{"formula": "GaAlIn2ScN5", "sg": "Cm", "xc": "PBEsol", "effective mass of electrons [m_e]": 0.23}
{"formula": "HgPb2Br4", "sg": "C2/m", "case": "(110) surface, 12.7 Å film", "xc": "HSE06", "theoretical minimum direct band gap [eV]": 2.557}
{"formula": "Fe6Si", "sg": "R-3m", "case": "Cr dopant on a Fe site (next to 8 Fe), 1 in every 24 substituted", "xc": "r2SCAN", "remark": "doubtful", "a-axis length [Å]": 4.023, "c-axis length [Å]": 17.22, "mean distance between the dopant and its 8 nearest neighbours [Å]": 2.479, "per-atom volume change ΔV/V_0 [%]": 0.206}
{"formula": "Hf4BaS8", "sg": "R-3m", "case": "O dopant on a S site (site 2 of 2), 1 in every 16 substituted", "xc": "r2SCAN", "a-axis length [Å]": 7.152, "c-axis length [Å]": 22.38, "mean distance between the dopant and its 3 nearest neighbours [Å]": 2.176, "per-atom volume change ΔV/V_0 [%]": -4.382}
{"formula": "PdCaGe", "sg": "P21/c", "xc": "SOGGA", "theoretical band-gap energy [eV]": 0.00}
{"formula": "Cu5Pt3Ni3W", "sg": "Cm", "xc": "SevenNet-l3i5 (machine-learned potential)", "B_0 [GPa]": 194}
{"formula": "Ga2BN2P", "sg": "Imm2", "xc": "HSE06", "Debye temperature (elastic) [K]": 713.2}
{"formula": "SnCdK2S4(100) slab", "sg": "I-4", "case": "14.5 Å thin film", "xc": "HISS", "theoretical minimum direct band gap [eV]": 3.352}
{"formula": "Al2Pd5Y(100) slab", "sg": "I4/mmm", "case": "4.1 Å thin film", "xc": "HSE06", "remark": "doubtful", "DOS within ~0.2 eV of E_F [states/eV per atom]": 0.483}
{"formula": "pyrite-type SnO2", "case": "Be dopant on a Sn site, 1 in every 16 substituted", "xc": "DD-RSH-CAM", "theoretical electronic gap between occupied and empty levels [eV]": 3.424, "total magnetization of the cell [μ_B]": 2, "highest spin moment of any atom [μ_B]": 0.881}
{"formula": "Ga2InAsSb2(100) slab", "sg": "Imm2", "case": "8.6 Å thin film", "xc": "r2SCAN+D4", "theoretical band-gap energy [eV]": 1.09}
{"formula": "Ca3SrO4", "sg": "Pm-3m", "case": "Y dopant on a Sr site, 1 in every 8 substituted", "xc": "r2SCAN", "a-axis length [Å]": 4.885, "mean distance between the dopant and its 6 nearest neighbours [Å]": 2.310, "per-atom volume change ΔV/V_0 [%]": -0.989}